Computed values

Calculations on a-Ge₁₇As₂₂Se₆₁ (at.%) with r2SCAN with HSE06's shift (remark: a learned potential made the glass) yield a RI at 1550 nm of 2.673.
With r2SCAN with HSE06's shift, we obtain for amorphous Ge5Te52Se43 (remark: a learned potential made the glass) a RI at 1550 nm of 4.059.
With r2SCAN with HSE06's shift, we obtain for a-Ge₂₇Sb₂₁Se₁₃S₃₉ (at.%) (remark: a learned potential made the glass) a RI at 1550 nm of 3.287.
With r2SCAN with HSE06's shift, we obtain for a-Ge₃₅Se₄₅S₂₀ (at.%) (remark: a learned potential made the glass) a RI at 1550 nm of 2.420.
Calculations on amorphous Ge16Sb16Se68 with r2SCAN with HSE06's shift (remark: a learned potential made the glass) yield a RI at 1550 nm of 2.727.
Calculations on a-Ge₅As₂₄Sb₂₂Se₄₉ (at.%) with r2SCAN with HSE06's shift (remark: a learned potential made the glass) yield a RI at 1550 nm of 3.294.
With r2SCAN with HSE06's shift, we obtain for a-Ge₂₉Si₁₂S₅₉ (at.%) (remark: a learned potential made the glass) a RI at 1550 nm of 2.390.
Calculations on a-Ge₄₀As₂₉Se₃₁ (at.%) with r2SCAN with HSE06's shift (remark: a learned potential made the glass) yield a RI at 1550 nm of 4.016.
With r2SCAN with HSE06's shift, we obtain for amorphous Sb33Ge31S36 (remark: a learned potential made the glass) a RI at 1550 nm of 4.162.
With r2SCAN with HSE06's shift, we obtain for a-Ge₂₂As₄₀Se₃₈ (at.%) (remark: a learned potential made the glass) a RI at 1550 nm of 3.170.
Calculations on a-Ge₁₂Si₁₉Sb₂₂Se₄₇ (at.%) with r2SCAN with HSE06's shift (remark: a learned potential made the glass) yield a RI at 1550 nm of 3.098.
Calculations on a-Sb₆Se₇₃S₂₁ (at.%) with r2SCAN with HSE06's shift (remark: a learned potential made the glass) yield a RI at 1550 nm of 2.642.
With r2SCAN with HSE06's shift, we obtain for a-Ge₃₄As₂₆Te₄₀ (at.%) (remark: a learned potential made the glass) a RI at 1550 nm of 4.425.
Calculations on a-Ge₂₃Si₆Se₇₁ (at.%) with r2SCAN with HSE06's shift (remark: a learned potential made the glass) yield a RI at 1550 nm of 2.374.
Calculations on a-Ge₂₇As₂₂Se₂₇S₂₄ (at.%) with r2SCAN with HSE06's shift (remark: a learned potential made the glass) yield a RI at 1550 nm of 2.758.
With r2SCAN with HSE06's shift, we obtain for a-Ge₄₁Te₂₇Se₃₂ (at.%) (remark: a learned potential made the glass) a RI at 1550 nm of 3.797.
With r2SCAN with HSE06's shift, we obtain for a-Ge₂₆As₅Sb₁₃Se₅₆ (at.%) (remark: a learned potential made the glass) a RI at 1550 nm of 3.069.
Calculations on a-Ge₁₃Sb₄₀Te₄₇ (at.%) with r2SCAN with HSE06's shift (remark: a learned potential made the glass) yield a RI at 1550 nm of 5.439.
With r2SCAN with HSE06's shift, we obtain for amorphous Si32Ge21Ag10Se37 (remark: a learned potential made the glass) a RI at 1550 nm of 3.905.
With r2SCAN with HSE06's shift, we obtain for a-Ge₂₁Sb₆Se₇₃ (at.%) (remark: a learned potential made the glass) a RI at 1550 nm of 2.574.
With r2SCAN with HSE06's shift, we obtain for a-Ag₅As₃₇S₅₈ (at.%) (remark: a learned potential made the glass) a RI at 1550 nm of 2.654.
With r2SCAN with HSE06's shift, we obtain for a-Ge₃₈Te₂₉S₃₃ (at.%) (remark: a learned potential made the glass) a RI at 1550 nm of 3.165.
With r2SCAN with HSE06's shift, we obtain for a-Ge₂₅Sb₃₇Se₃₈ (at.%) (remark: a learned potential made the glass) a RI at 1550 nm of 4.429.
Calculations on a-Ge₁₈Se₈₂ (at.%) with r2SCAN with HSE06's shift (remark: a learned potential made the glass) yield a RI at 1550 nm of 2.509.
Calculations on a-Ge₂₂As₂₇Te₃₆Se₁₅ (at.%) with r2SCAN with HSE06's shift (remark: a learned potential made the glass) yield a RI at 1550 nm of 3.916.
With r2SCAN with HSE06's shift, we obtain for a-Ge₄₄Sb₁₉Se₃₇ (at.%) (remark: a learned potential made the glass) a RI at 1550 nm of 4.132.
With r2SCAN with HSE06's shift, we obtain for a-Te₇₅Si₂₅ (remark: a learned potential made the glass) a RI at 1550 nm of 3.276.
Calculations on a-Ag₁₃Ge₁₉Sb₃₈Te₃₀ (at.%) with r2SCAN with HSE06's shift (remark: a learned potential made the glass) yield a RI at 1550 nm of 5.673.
Calculations on a-Ge₁₆Sb₉S₇₅ (at.%) with r2SCAN with HSE06's shift (remark: a learned potential made the glass) yield a RI at 1550 nm of 2.205.
Calculations on amorphous Sb34Te50Se16 with r2SCAN with HSE06's shift (remark: a learned potential made the glass) yield a RI at 1550 nm of 4.666.
With r2SCAN with HSE06's shift, we obtain for a-Ge₁₁Si₁₃Sb₂₅Te₅₁ (at.%) (remark: a learned potential made the glass) a RI at 1550 nm of 4.411.
With r2SCAN with HSE06's shift, we obtain for amorphous Ge37As28S30Te5 (remark: a learned potential made the glass) a RI at 1550 nm of 3.612.